DFT results

## In2BSb3 in Imm2, no. 44
PET-OMat-S (machine-learned potential) results
isotropic shear modulus μ (Hill approximation): 26.12 GPa
Young's modulus (Voigt–Reuss–Hill average): 66.45 GPa
Hill-averaged Poisson ratio: 0.272
Vickers hardness predicted by an empirical model: 3.945 GPa
isotropic aggregate V_P: 3.826 km/s
transverse acoustic velocity v_T in polycrystalline form: 2.142 km/s

## Al3O4 in Fd-3m, no. 227
PBEsol results
remark: doubtful
electronic density of states near the Fermi level (within about 0.4 eV): 0.238 states/eV per atom

## GeZnSSe in P-6m2
PET-OMat-S (machine-learned potential) results
remark: doubtful: it includes the strain energy of another functional's geometry
E_f: -0.23 eV/atom

## Mo2SSe3 in P3m1, no. 156, +3% equibiaxial strain in (0001)
rev-vdW-DF2 results
E_strain: 23.10 meV/atom
mean biaxial stress (tension positive): 6.106 GPa

## Zn5Se2Te3 in R3m, no. 160, -3.6% biaxial strain parallel to (0001), zero out-of-plane strain
Stillinger-Weber (force field) results
E_strain: 48.86 meV/atom
mean biaxial stress (tension positive): -9.752 GPa

## BaV2B2O7 in Cmcm, no. 63
PBE+U results
volume per atom: 13.2 Å^3/atom

## SnSiO4 in Cmmm, no. 65, +1.6% strain applied along the [100] axis
PBE0@PBE results
theoretical lowest direct bandgap: 4.608 eV

## KSnPBr2 in P-6m2, no. 187
r²SCAN results
C44: 13.67 GPa
Hill-averaged Poisson ratio: 0.323
isotropic aggregate V_P: 3.632 km/s
transverse acoustic velocity v_T in polycrystalline form: 1.859 km/s
Θ_D (elastic): 195.3 K